Simulation summary

Calculations on Mg₃Zn₃Mn₂Mo₇ON₁₄ [P3m1] (temperature: 300) with r2SCAN yield a four-phonon scattering rate of heat-carrying phonons normalized to their total rate at 300 K (Boltzmann equation, r2SCAN functional) of 12.9 %, a phonon mean-free-path at a normalised accumulated thermal conductivity of 0.5 at 300 K (Peierls–Boltzmann equation, r²SCAN) of 17.9 nm and a lattice thermal conductivity enhancement on isotopic purification at 300 K (r2SCAN) of 17.8 %. With r2SCAN, we obtain for Ca₂ZnSiTe [P6₃/mmc] (temperature: 300) a four-phonon scattering rate of heat-carrying phonons normalized to their total rate at 300 K (Boltzmann equation, r2SCAN functional) of 6.3 % and a phonon mean-free-path at a normalised accumulated thermal conductivity of 0.5 at 300 K (Peierls–Boltzmann equation, r²SCAN) of 31.6 nm. With r2SCAN, we obtain for TiPdPb [P-4m2] (temperature: 300) a four-phonon scattering rate of heat-carrying phonons normalized to their total rate at 300 K (Boltzmann equation, r2SCAN functional) of 14.4 % and a phonon mean-free-path at a normalised accumulated thermal conductivity of 0.5 at 300 K (Peierls–Boltzmann equation, r²SCAN) of 57.4 nm. With r²SCAN+rVV10, we obtain for technetium tetrafluoride [I4/mmm] (temperature: 300) a four-phonon scattering rate of heat-carrying phonons normalized to their total rate at 300 K (Boltzmann equation, r2SCAN functional) of 14.0 % and a phonon mean-free-path at a normalised accumulated thermal conductivity of 0.5 at 300 K (Peierls–Boltzmann equation, r²SCAN) of 12.3 nm. Calculations on GdSbSiO₆ [P312] (temperature: 300) with r2SCAN yield a four-phonon scattering rate of heat-carrying phonons normalized to their total rate at 300 K (Boltzmann equation, r2SCAN functional) of 3.6 % and a phonon mean-free-path at a normalised accumulated thermal conductivity of 0.5 at 300 K (Peierls–Boltzmann equation, r²SCAN) of 39.3 nm. With r2SCAN, we obtain for CoIr₂Se₄ [Fd3̄m] (temperature: 300) a four-phonon scattering rate of heat-carrying phonons normalized to their total rate at 300 K (Boltzmann equation, r2SCAN functional) of 4.0 % and a phonon mean-free-path at a normalised accumulated thermal conductivity of 0.5 at 300 K (Peierls–Boltzmann equation, r²SCAN) of 155.4 nm. Calculations on RbMgH3 [P63/mmc] (temperature: 300) with r2SCAN yield a four-phonon scattering rate of heat-carrying phonons normalized to their total rate at 300 K (Boltzmann equation, r2SCAN functional) of 17.0 % and a phonon mean-free-path at a normalised accumulated thermal conductivity of 0.5 at 300 K (Peierls–Boltzmann equation, r²SCAN) of 17.7 nm. Calculations on CaCoN [P42/mmc] (temperature: 300) with r2SCAN yield a four-phonon scattering rate of heat-carrying phonons normalized to their total rate at 300 K (Boltzmann equation, r2SCAN functional) of 5.6 % and a phonon mean-free-path at a normalised accumulated thermal conductivity of 0.5 at 300 K (Peierls–Boltzmann equation, r²SCAN) of 25.8 nm.